With LDA, we obtain for monoclinic nickel diphosphide (-1.6% equibiaxial strain in (100)) a lowest ω_opt(Γ) (< 0 if imaginary) of 82.40 cm⁻¹.